Calculated properties

crystal & symmetry & case & functional & remark & result \\
\hline
TaN & Fm$\bar{3}$m & cleavage along the (110) plane, cleaved between atomic layers 1.55 Å apart, each surface terminated by both Ta and N & PBEsol on rescaled r2SCAN geometries & not checked against measurements; may be of another magnetic state; in r2SCAN the structure is unstable, or nearly so, even before it's strained; the slab has begun to turn into another phase & ideal work of separation W$_{sep}$ to create two unrelaxed surfaces 5.41 J/m^2 \\
AlSb & F-43m & Sr on Al's site & HSE06 & not checked against measurements & lowest stable charge state -1 e \\
a free-standing (101) film of 6 cation layers cut from tetragonal (P42/nmc) ZrO2 & - & indexed on a 3.6 × 3.6 × 5.2 Å cell, 1×2 cell, bare, doped with 2 La for Zr and 1 O vacancy per 91 Å² cell, dopants in the outermost cation layer & PBEsol on r2SCAN+rVV10 geometries & the same calculation in r2SCAN+rVV10 missed its lab check; the doped film is only metastable with the dopants in the middle & segregation energy relative to the film center (negative if favorable) -1.530 eV per La \\
amorphous phase of In-Ga-Zn-O with 1:4:1 cation stoichiometry & - & O atom (bonded to 1 In, 1 Ga and 2 Zn at 1.88 to 2.42 Å), quenched, defect-free, sample ID 3 & r2SCAN with semicore states & such values missed their lab check; a learned potential made the glass & C_Q(¹⁷O) 4.61 MHz \\
H/Rh(100) adlayer system with atomic H & - & slab area 1.16 × 10⁻¹⁴ cm² per cell & optB88-vdW//rev-vdW-DF2 & - & average formation energy per adsorbed species at 0.9 per square nanometre, relative to H$_2$ in the gas phase -0.48 eV; average formation energy per adsorbed species at 2.6 per square nanometre, relative to H$_2$ in the gas phase -0.48 eV; average formation energy per adsorbed species at 5.2 per square nanometre, relative to H$_2$ in the gas phase -0.48 eV; average formation energy per adsorbed species at 7.7 per square nanometre, relative to H$_2$ in the gas phase -0.46 eV; average formation energy per adsorbed species at 10.3 per square nanometre, relative to H$_2$ in the gas phase -0.44 eV; average formation energy per adsorbed species at 13.8 per square nanometre, relative to H$_2$ in the gas phase -0.45 eV \\
the product complex of the gas-phase abstraction WH2Cp2 + F → WHCp2 + HF & - & doublet & PBE0-D3(BJ)//ωB97X-D3(BJ) & not checked against measurements; strong spin-orbit coupling is left out & H − H(separated reactants) at 298 K -295.2 kJ/mol \\
Mo substituting for Al at the Σ5 (310)[001] symmetric tilt grain boundary in IrAl with the CsCl structure & - & one impurity atom per 0.85 nm² & RPBE & not checked against measurements & energy of the solute at its most stable segregation site minus that on a substitutional site in bulk IrAl -1.70 eV \\
SiH(NMe2)3 adsorbed on hydroxylated wurtzite ZnO(0001), with 5.6 bridging OH per nm² & - & adsorbed as the whole molecule, 0.92 per square nanometre & ωB97M-V//r2SCAN+rVV10 & not checked against measurements; the slab has an unscreened polarization field; a bond of the surface opens & energy of adsorption, negative when adsorption is favorable -1.74 eV \\